Simulation summary

We ran DFT-PBEsol on substitutional cobalt (Co(Ge)) in diamond-cubic Ge (neutral charge state with 1 unpaired electron) (remark: from a small supercell, whose images affect the defect strongly; the host's gap nearly or wholly closes in this functional; sensitive to a small gap between the defect's levels) and found that its stretching force constant between Co and Ge (the 3 nearest Ge) is 7.4 eV/Å² and its stretching force constant between Co and Ge (the 4th nearest Ge) is 8.0 eV/Å².